Simulation summary

C-type Y$_{2}$O$_{3}$, O$_{\mathrm{i}}$-Al$_{\mathrm{Y}}$, charge +1, spin 1/2, on the Y site with 6 O at a mean 2.28 Å, about C1 symmetry, nucleus: Y with 6 O at 2.22 to 2.36 Å, 2.32 Å from the atom with the most spin
functional: PBEsol on HSE06 geometries
remark: this charge is never the stable one; the isotropic part lacks core polarization
isotropic HFCC of ⁸⁹Y: 4.15 MHz
⁸⁹Y dipolar hyperfine coupling constant T (A∥ = A$_{iso}$ + 2T): 0.08 MHz